## hydroxylated (001) face of anatase-phase TiO₂ bearing 4.7 terminal OH groups per square nanometer, Ti atom (in C8H20N2Ti; bonded to 2 N, and to 2 O of the surface) of the adsorbed product of the step O-H* + O-Ti(NEt2)3* → (O)2Ti(NEt2)2* + HNEt2 (earlier: Ti(NEt2)4 binds at O-H and loses NEt2 as HNEt2), adsorbate coverage of 0.78 per nm²
HSE06 ΔSCF on r2SCAN+rVV10 geometries results
remark: its lab check passed, but had no case like this; the real surface's full reconstruction is left out; the product may have lower forms; less sure for a transition metal in a compound
XPS chemical shift of Ti 2p3/2 from the substrate component: -1.91 eV